the gas-phase dissociative ionization e⁻ + Ir(NH2) → Ir⁺ + NH2 + 2 e⁻; PBE0-D3(BJ)//ωB97X-D3(BJ) (remark: not checked against measurements; a ground state's spin is unsure); thermochemical threshold energy at 0 K: 11.89 eV
ClO(g) + e⁻ → O(g) + Cl⁻(g); ωB97M-V//ωB97X-D3(BJ) (remark: not checked against measurements); thermochemical threshold energy at 0 K: -0.80 eV
EI fragmentation FeI(CO)2 + e⁻ → [CO]⁺ + FeI(CO) + 2e⁻ (gas phase); CCSD(T)//ωB97X-D3(BJ) (remark: not checked against measurements); thermochemical threshold energy at 0 K: 14.74 eV
gas-phase ion-pair formation e⁻ + AlMeBr → AlBr⁺ + CH3⁻ + e⁻; CCSD(T)//ωB97X-D3(BJ) (remark: not checked against measurements); thermochemical threshold energy at 0 K: 10.45 eV
gas-phase dissociative ionization e⁻ + ZrCpF3 → ZrF3 + Cp⁺ + 2 e⁻; r²SCAN-D4//ωB97X-D3(BJ) (remark: not checked against measurements); thermochemical threshold energy at 0 K: 12.21 eV
gas-phase dissociative ionization e⁻ + BCl(NMe2) → BCl + NMe2⁺ + 2 e⁻; PBE0-D3(BJ)//ωB97X-D3(BJ) (remark: not checked against measurements; a ground state's spin is unsure; the ion is taken intact, though it has a lower isomer); thermochemical threshold energy at 0 K: 12.57 eV
the gas-phase dissociative ionization e⁻ + (CF3)2C=CH2 → CF3CCH2⁺ + CF3 + 2 e⁻, parent molecule: hexafluoroisobutene; B2GP-PLYP-D3(BJ)//ωB97X-D3(BJ) (remark: this method's mean absolute error is over its lab check's limit); thermochemical threshold energy at 0 K: 13.71 eV
gas-phase dissociative ionization e⁻ + GaH3(PMe3) → GaH3⁺ (as loosely held pieces) + PMe3 + 2 e⁻; B2GP-PLYP-D3(BJ)//ωB97X-D3(BJ) (remark: not checked against measurements); thermochemical threshold energy at 0 K: 11.20 eV
gas-phase dissociative ionization e⁻ + InMeF(dmp) → InF(dmp)⁺ + CH3 + 2 e⁻, dmp: 3-dimethylaminopropyl; ωB97M-V//ωB97X-D3(BJ) (remark: not checked against measurements); thermochemical threshold energy at 0 K: 8.77 eV
LaH(g) + e⁻ → La(g) + H⁻(g); r²SCAN-D4//ωB97X-D3(BJ) (remark: not checked against measurements; includes a large, rough spin-orbit shift; an atom's spin-orbit lowering may be too small); thermochemical threshold energy at 0 K: 1.95 eV
gas-phase dissociative ionization e⁻ + LiCp → Li⁺ + Cp + 2 e⁻; ωB97M-V//ωB97X-D3(BJ) (remark: not checked against measurements); thermochemical threshold energy at 0 K: 9.05 eV
gas-phase electron-impact dissociative ionization e + WOS2 → WOS⁺ + S + 2e; CCSD(T)//ωB97X-D3(BJ) (remark: not checked against measurements; some of this molecule's thresholds have a large triples correction); thermochemical threshold energy at 0 K: 12.90 eV